Computed values

[r2SCAN+rVV10] Sc6O5 (131) (C2/m): γ_surf = 1.28 J m-2
[LDA] pentatungsten trisilicide (100) (I4/mcm): γ_surf = 2.73 J m-2
[r2SCAN] ditantalum silicide (001) (I4/mcm): γ_surf = 2.81 J m-2
[r2SCAN] CdZn3Se4 (I-42m), (001) surface: γ_surf = 0.53 J m-2
[r2SCAN] AgZnAl2 (10-11) (R3m): γ_surf = 0.97 J m-2
[r2SCAN+rVV10] NbSi (210) (Pnma): γ_surf = 1.56 J m-2
[r2SCAN] uranium monoantimonide (321) (Pm-3m): γ_surf = 0.70 J m-2
[r2SCAN] Ca15SnGe16O48 (22-1) (Cm): γ_surf = 1.26 J m-2
[r2SCAN] Sr2PdGe3 (110) (Fmmm): γ_surf = 0.85 J m-2
[r2SCAN+U+rVV10] La4PtO8 (010) (C2/m): γ_surf = 1.16 J m-2
[r2SCAN+rVV10] NaPb3Te4 (010) (Cmmm): γ_surf = 0.32 J m-2
[r2SCAN+rVV10] Cu2HgGeTe2Se2 (11-1) (C2): γ_surf = 0.51 J m-2
[r2SCAN] Zr6Pd7Ga16 (110) (Fm-3m): γ_surf = 1.25 J m-2
[r2SCAN] MnCo3Ge2 (10-13) (P-3m1): γ_surf = 1.62 J m-2
[r2SCAN] ordered ScSe0.75S0.25 (10-12) (P-3m1): γ_surf = 0.98 J m-2
[r2SCAN] Ta4Ni2C (Fd-3m), (110) surface, no spin: γ_surf = 3.17 J m-2
[r2SCAN] BaMg6Si2 (103) (P4/mmm): γ_surf = 0.77 J m-2
[r2SCAN+rVV10] RuSe2 (Pa-3), (100) surface: γ_surf = 1.32 J m-2
[r2SCAN] Hf2ZrC2 (C2/m), (001) surface: γ_surf = 2.53 J m-2
[r2SCAN] CaRh2P2 (105) (I4/mmm): γ_surf = 0.93 J m-2
[r2SCAN] Zr2PbN (P63/mmc), (10-10) surface: γ_surf = 1.25 J m-2
[r2SCAN] CsUO3F (112) (P21/m): γ_surf = 0.31 J m-2
[r2SCAN+rVV10] Ga3AsTeSe2 (310) (Cm): γ_surf = 0.62 J m-2
[r2SCAN] Zn8ScIn8Al7O32 (Fmm2), (110) surface: γ_surf = 1.24 J m-2
[r2SCAN] BaNi3As2 (C2/m), (40-1) surface, no spin: γ_surf = 0.87 J m-2
[r2SCAN] Zr3AsTe3 (12-31) (P63/m): γ_surf = 0.75 J m-2
[r2SCAN] antiperovskite Co3ZnN (111): γ_surf = 1.83 J m-2
[r2SCAN] Bi16HfO19(SO3)7 (1-10) (P1): γ_surf = 0.50 J m-2
[r2SCAN+rVV10] MgZn2Te3 (010) (Imm2): γ_surf = 0.44 J m-2
[r2SCAN+U+rVV10] calcium scandium oxide (100) (Fd-3m): γ_surf = 1.27 J m-2
[r2SCAN] Ba3Pt4As4 (114) (Immm): γ_surf = 0.55 J m-2
[r2SCAN] GeMoO4 (100) (I41md): γ_surf = 1.07 J m-2